First-principles data

Pb4C3Ge [P-4m2] by PBE+D3(BJ) (remark: doubtful) -> density of states within about 0.2 eV of the Fermi level 0.168 states/eV per atom
MnBi<sub>2</sub>Se<sub>2</sub>Te<sub>2</sub> [R3m, #160], (0001) plane strained biaxially by -2% by rev-vdW-DF2 -> strain normal to the (0001) plane 2.111 %
Mg<sub>2</sub>AlVO<sub>6</sub> [Cc, #9] by GGA-PBE (remark: doubtful) -> electron effective mass 7.78 m_e
HfSiC2 [P63mc], +1.5% biaxial strain in the (0001) plane, other dimensions held by LDA -> theoretical band gap 0.99 eV
Pb<sub>3</sub>ZrTi<sub>2</sub>O<sub>9</sub> [P4mm, #99], (001) plane strained biaxially by +0.75% by SevenNet-l3i5 (machine-learned potential) -> volume 14.4 Å³/atom
PbSiSb<sub>2</sub> [R3m, #160] by LDA -> density of states within about 0.2 eV of the Fermi level 0.211 states/eV per atom, mean Fermi velocity 5.028 10⁵ m/s
CdZnS<sub>2</sub> [Ima2, #46], (100) plane strained biaxially by -4.5% by r²SCAN -> longest distance from S to its first shell of neighbours 2.507 Å, strain normal to the (100) plane 4.679 %
MgS [P6<sub>3</sub>mc, #186], (0001) plane strained biaxially by -2% by GGA-PBEsol -> theoretical band gap 3.35 eV